Q: What does DFT-PBE give for LiMg2Si (space group Cmcm)?
A: The net magnetic moment μ is 0.00 μB per atom.

Task: estimate the DFT-r2SCAN result for calcium metagermanate (space group C2/c).
Answer: ρ_calc 3.98 g/cc, energy relative to competing phases 14 meV/atom and E_coh 5.42 eV atom⁻¹
Experiment gives CaGeO3 (perovskite, Pnma) a density of 5.17 g/cm³.

Task: estimate the DFT-r2SCAN result for TbRhSb (space group P63mc).
Answer: cell volume per atom 21.6 Å3/atom

Q: What does r2SCAN+D3 give for arsenic pentachloride (space group R3m)?
A: The net magnetic moment μ is 0.00 μB per atom.

Task: estimate the r2SCAN+rVV10 result for CsCl-type RbBr (space group Pm-3m).
Answer: net magnetic moment μ 0.00 μB per atom

Task: estimate the DFT-r2SCAN result for AlCsO4Ti (space group F-43m).
Answer: E_f -3.04 eV atom⁻¹

Q: What does DFT-r2SCAN give for dicobalt boride (space group P6222)?
A: The bulk modulus K is 283 GPa.

Task: estimate the DFT-r2SCAN result for AgCaMg (space group Pnma).
Answer: cell volume per atom 24.8 Å3/atom

Task: estimate the DFT-HSE06 result for nickel diphosphide (space group Pnma).
Answer: calculated E_g (direct) 0.88 eV
In the lab, NiP2 (C2/c) shows an optical gap of 0.73 eV (298 K).

Q: What does optB86b-vdW give for BClO3Si (space group R-3)?
A: The cell volume per atom is 16.8 Å3/atom.

Q: What does DFT-PBE give for CoMn3N (space group P-4m2)?
A: The E_f is -0.13 eV atom⁻¹.

Q: What does r2SCAN+rVV10 give for Al3AsO6 (space group P21/m)?
A: The net magnetic moment μ is 0.00 μB per atom.